Task: estimate the HSE06 on r2SCAN geometries result for an O atom (neighbours Ga at 1.89 Å (which has 3 O), Zn at 1.99 Å (4 O), In at 2.16 Å (6 O), In at 2.39 Å (5 O); 3.27 Å from the defect) at an O vacancy (charge +1; the missing O was bonded to 1 In, 1 Ga and 1 Zn; nearest metals Ga at 1.7 Å, In at 2.2 Å, Zn at 3.0 Å, Zn at 3.4 Å and Zn at 3.8 Å) in amorphous InGaZnO4 with a low mass density of 5.24 g cm⁻³ (remark: a learned potential made the glass; this form is never the stable one in HSE06).
Answer: net s spin on the atom (in its PAW sphere) 0.004 electrons and net p spin on the atom (in its PAW sphere) 0.052 electrons

Q: What does r2SCAN give for an H atom (neighbours Ga at 1.64 Å (which has 3 O), Ga at 2.05 Å (3 O); nearest O at 2.56 and 2.73 Å) at an O vacancy holding one H (charge 0; as H on metal; the missing O was bonded to 3 Ga; nearest metals Ga at 1.8 Å, Ga at 2.2 Å, Ga at 2.2 Å, Ga at 3.0 Å and Ga at 3.2 Å) in amorphous Ga2O3 (remark: a learned potential made the glass; this form is never the stable one in HSE06)?
A: The net s spin on the atom (in its PAW sphere) is 0.000 electrons.